Compound, Space group, Case, Theory, Remark, Result, experiment
C5H11NO2, #14, at p = 2 GPa, r2SCAN+D3(BJ), without LO-TO splitting, maximum zone-center phonon frequency (no LO-TO splitting) 3564 cm-1, -
MgZn4STe4, I-4m2, +1.5% uniaxial strain along [110], HSE06, -, cell parameter a 4.305 Å; c-axis length 30.17 Å; ρ_calc 4.920 g/cm³; average nearest-neighbor distance 2.602 Å; shortest bond length from Zn to its first coordination sphere 2.455 Å; maximum first-shell bond length around zinc 2.653 Å, -
VAg3Sc3Se8, #166, -, PBEsol, -, "near-Fermi-level density of states (DOS, window half-width ≈ 0.4 eV) 0.379 states/eV per atom; DOS spin polarization near EF 63.46 %; largest atomic spin magnetic moment 1.358 μ_B", -
vanadia (V2O5), #2, -, LDA, -, electron band mass 2.71 m0, -
Al2TeO6, #162, -3% equibiaxial strain in (11-20), HSE06, -, cell parameter a 4.670 Å; c-axis length 4.100 Å; ρ_calc 5.811 g/cm³; average nearest-neighbor distance 1.847 Å; shortest bond length from Al to its first coordination sphere 1.837 Å; maximum first-shell bond length around aluminum 1.897 Å, -
Cu2Co5V, #139, -, PBEsol, doubtful, ρ_calc 9.150 g/cm³; average nearest-neighbor distance 2.456 Å; cell parameter a 3.491 Å; c-axis length 14.08 Å; average of the 12 shortest interatomic distances from the Co site 2.472 Å, -
Cu5AgRu2, #156, -1.5% strain applied along the [0001] axis, r²SCAN, -, atomic volume 12.9 A^3/atom, -
TaMoCo3Cu, R3m, -, PBEsol, -, atomic volume 12.1 A^3/atom, -
CuTa, #123, -, RPA@r2SCAN, doubtful: it includes the strain energy of another functional's geometry, energy relative to the CsCl-type phase -44.02 meV/atom, -
Be4HgSeTe4, #8, at p = 4.5 GPa, PBEsol, -, atomic volume 21.5 A^3/atom, -
Au2NiSn, P4/mmm, -, MACE-MPA-0 (machine-learned potential), -, atomic volume 18.0 A^3/atom, -
PdCoY2C, #123, -1% equibiaxial strain in (001), LDA, -, calculated band gap 0.00 eV, -
Ni6AlZr, #123, lattice parameters set to ZrCoNi6 values, PBEsol, -, bulk modulus 213 GPa, -
SnGeSe2, #31, +1% strain applied along the [100] axis, r²SCAN, doubtful, electron band mass 0.31 m0, -
GaIr3B, #166, -, r²SCAN, -, atomic volume 13.7 A^3/atom, -
Ga2Pt2ScIn, #164, at p = 7.5 GPa, r²SCAN, -, cell parameter a 4.344 Å; c-axis length 6.027 Å; ρ_calc 11.62 g/cm³; average nearest-neighbor distance 2.638 Å; shortest bond length from Pt to its first coordination sphere 2.513 Å; maximum first-shell bond length around platinum 3.202 Å, -
gallium(III) antimonide (GaSb), -, -, LDA, -, Vickers hardness HV from an empirical formula 4.936 GPa; vL (polycrystal) 4.155 km s⁻¹; polycrystalline transverse sound velocity 2.384 km s⁻¹; Debye temperature (elastic) 260.8 K, "Knoop hardness 4.48 GPa (sphalerite, varies by 0.27 GPa with indenter orientation), longitudinal speed of sound 4.26 km/s (298 K), transverse speed of sound 2.52 km/s, Debye temperature 265 K (bulk value)"
RuGe4, #152, -, r²SCAN, -, atomic volume 17.4 A^3/atom, -
Al2Cu2IrPt, #42, -, PBEsol, -, E_form -0.14 eV/atom, -
Ga4As3Sb, P-4m2, -, r²SCAN, -, ρ_calc 5.362 g/cm³; average nearest-neighbor distance 2.491 Å; cell parameter a 4.097 Å; c-axis length 11.54 Å; average of the 4 shortest interatomic distances from the Ga site 2.506 Å, -
Pt5Co2Fe, #65, -, r²SCAN, -, net spin moment 1.17 μ_B/atom, -
CdH12TeO9, R3, at 3 GPa, TPSS, doubtful, hole effective mass (harmonic mean over directions) 4.243 m0, -
Mg2GaAl3O8, R3m, +1.2% biaxial strain in the (10-10) plane, GW (G0W0 from r2SCAN), -, calculated Eg (direct) 6.335 eV, -
ZnIrF6, P-31c, -, r²SCAN, -, lowest ω_opt(Γ) (< 0 if imaginary) 78.34 cm-1, -
TlCaNaSi, #216, -, PET-OMat-S (machine-learned potential), -, bulk modulus 33 GPa, -
Cu15Pt, #187, -, GFN1-xTB (tight binding), -, atomic volume 14.1 A^3/atom, -
Ti8SiC3, #166, -, rMS-RPBEl, -, calculated band gap 0.00 eV, -
Hf2CrRh, P4/mmm, -, PET-OMat-S (machine-learned potential), without LO-TO splitting, maximum zone-center phonon frequency (no LO-TO splitting) 228 cm-1, -
HfMo2S8, P-3m1, -, r2SCAN+D3(BJ), -, atomic volume 25.0 A^3/atom, -
HgAuCsSe2, #67, lattice parameters set to CsAuHgS2 values, DD-RSH-CAM, -, calculated Eg (direct) 2.671 eV, -
TaNbNi4, P-3m1, -, PET-OMat-S (machine-learned potential), -, bulk modulus 208 GPa, -
HfSiGe2, #38, -, HSE06, -, calculated band gap 0.00 eV, -